{"compound": "InI₂ (indium(II) iodide)", "space_group": "Pnna", "method": "r2SCAN+SOC", "remark": "doubtful: it includes the strain energy of another functional's geometry", "formation energy per atom [eV per atom]": -0.77}
{"compound": "VPtSe3Te", "space_group": "Pm", "method": "optB86b-vdW", "remark": "doubtful: it includes the strain energy of another functional's geometry", "formation energy per atom [eV per atom]": -0.46}
{"compound": "YTlSSe", "space_group": "P6₃mc", "method": "DFT (r2SCAN)", "formation energy per atom [eV per atom]": -1.69}
{"compound": "Ba₃Pd₂Zn₄", "space_group": "C2/m", "method": "r2SCAN+SOC", "formation energy per atom [eV per atom]": -0.41}
{"compound": "KRb₃Li₄Te₄", "space_group": "I4mm", "method": "optB88-vdW", "remark": "doubtful: it includes the strain energy of another functional's geometry", "formation energy per atom [eV per atom]": -1.15}
{"compound": "NiMoB", "space_group": "P4/nbm", "method": "DFT (r2SCAN)", "formation energy per atom [eV per atom]": -0.20}
{"compound": "Ag₄Al₃GaTe₈", "space_group": "Cm", "method": "DFT-PBEsol", "formation energy per atom [eV per atom]": -0.21}
{"compound": "Ti₃NSe", "space_group": "Cmcm", "method": "mBEEF", "remark": "doubtful: it includes the strain energy of another functional's geometry", "formation energy per atom [eV per atom]": -1.23}
{"compound": "Ca₂LaNi", "space_group": "P4mm", "method": "OFR2", "remark": "doubtful: it includes the strain energy of another functional's geometry", "formation energy per atom [eV per atom]": -0.06}
{"compound": "YInSe2", "space_group": "R3m", "method": "DFT (LDA)", "remark": "doubtful: it includes the strain energy of another functional's geometry", "formation energy per atom [eV per atom]": -1.25}
{"compound": "Mg2AlGaTe2Se3", "space_group": "C2/m", "method": "rev-vdW-DF2", "formation energy per atom [eV per atom]": -0.74}
{"compound": "Rb₂NaZrOF₅", "space_group": "I4mm", "method": "SevenNet-l3i5+D3(BJ) (machine-learned potential)", "formation energy per atom [eV per atom]": -3.18}
{"compound": "U4ReOsAl6", "space_group": "P-3m1", "method": "mBEEF", "remark": "doubtful", "formation energy per atom [eV per atom]": -0.12}
{"compound": "MnRhPtAl", "space_group": "F4̄3m", "method": "DFT (r2SCAN)", "formation energy per atom [eV per atom]": -0.91}
{"compound": "TaV₅W₄", "space_group": "P4/mmm", "method": "hybrid DFT (HSE06)", "remark": "doubtful: it includes the strain energy of another functional's geometry", "formation energy per atom [eV per atom]": -0.07}
{"compound": "NbVO₅", "space_group": "P1̄", "method": "DFT (r2SCAN)", "formation energy per atom [eV per atom]": -2.69}
{"compound": "NaAgZnCdIn₂S₆", "space_group": "Pm", "method": "DFT (LDA)", "remark": "doubtful: it includes the strain energy of another functional's geometry", "formation energy per atom [eV per atom]": -0.71}
{"compound": "Pt₂B", "space_group": "Fddd", "method": "MS1", "remark": "doubtful: it includes the strain energy of another functional's geometry", "formation energy per atom [eV per atom]": -0.22}
{"compound": "Co₅Ni₂", "space_group": "C2/m", "method": "DFT-PBEsol", "formation energy per atom [eV per atom]": 0.00}
{"compound": "Mg₅HfAg₄", "space_group": "P4/mmm", "method": "DFT (r2SCAN)", "formation energy per atom [eV per atom]": -0.12}
{"compound": "Cu₃PS₄ (copper(I) tetrathiophosphate)", "space_group": "Pmn2₁", "method": "DFT (LDA)", "formation energy per atom [eV per atom]": -0.42}
{"compound": "Pt8Ag", "space_group": "I4/mmm", "method": "DFT-PBEsol", "formation energy per atom [eV per atom]": 0.06}
{"compound": "Mn5Te6", "space_group": "R-3", "method": "DFT (LDA)", "remark": "doubtful: it includes the strain energy of another functional's geometry", "formation energy per atom [eV per atom]": 0.05}
{"compound": "Ir₈Cu", "space_group": "I4/mmm", "method": "PET-OMAD-S (machine-learned potential)", "formation energy per atom [eV per atom]": 0.06}
{"compound": "SnPt₄Se₁₀", "space_group": "P3̄m1", "method": "optB88-vdW", "remark": "doubtful: it includes the strain energy of another functional's geometry", "formation energy per atom [eV per atom]": -0.32}
{"compound": "Zr₄NbZn₃", "space_group": "P4/mmm", "method": "SevenNet-0 (machine-learned potential)", "remark": "doubtful: it relaxed to a cell whose proportions differ from the given one's by over 8%", "formation energy per atom [eV per atom]": -0.15}
{"compound": "Pd4Pt4In", "space_group": "I4/mmm", "method": "AM05", "remark": "doubtful: it includes the strain energy of another functional's geometry", "formation energy per atom [eV per atom]": -0.21}
{"compound": "In2Te", "space_group": "C2/m", "method": "hybrid DFT (HSE06)", "remark": "doubtful: it includes the strain energy of another functional's geometry", "formation energy per atom [eV per atom]": -0.21, "measured": "In2Te (phase not stated): formation enthalpy -19 kcal/mol (298 K)"}
{"compound": "Ti3Ir2PdZnIn2", "space_group": "Amm2", "method": "DFT (r2SCAN)", "formation energy per atom [eV per atom]": -0.62}
{"compound": "InGa₂P₂Sb", "space_group": "Imm2", "method": "r2SCAN+SOC", "remark": "doubtful: it includes the strain energy of another functional's geometry", "formation energy per atom [eV per atom]": -0.31}
{"compound": "Co3CuAl2", "space_group": "P4mm", "method": "PET-OMat-S (machine-learned potential)", "formation energy per atom [eV per atom]": -0.24}
{"compound": "GaAl₄PSb₄", "space_group": "Imm2", "method": "PET-MAD-S 1.6 (machine-learned potential)", "formation energy per atom [eV per atom]": -0.29}